{"formula": "CoCdO2", "sg": "R-3m", "case": "(0001)-plane biaxial strain: +2.4%", "xc": "PET-OMat-S (machine-learned potential)", "strain energy Es [meV per atom]": 8.692, "average of the two in-plane principal stresses (tension taken as positive) [GPa]": 4.910}
{"formula": "Al4SbPAs2", "sg": "Pm", "case": "+1.5% strain along the [001] axis, no transverse cell relaxation", "xc": "GFN1-xTB (tight binding)", "strain energy Es [meV per atom]": 1.558, "σ (uniaxial, tension positive) [GPa]": 1.505}
{"formula": "GeSiO4", "sg": "P21212", "case": "+1.2% biaxial strain in the (100) plane", "xc": "PET-OMAD-S (machine-learned potential)", "strain energy Es [meV per atom]": 3.978, "average of the two in-plane principal stresses (tension taken as positive) [GPa]": 6.192}
{"formula": "Ti2PbBaO6", "sg": "Pmm2", "case": "(100)-plane biaxial strain: +1.5%", "xc": "AM05", "remark": "doubtful: it relaxed to a cell whose proportions differ from the given one's by over 8%", "strain energy Es [meV per atom]": 2.530, "average of the two in-plane principal stresses (tension taken as positive) [GPa]": 2.263}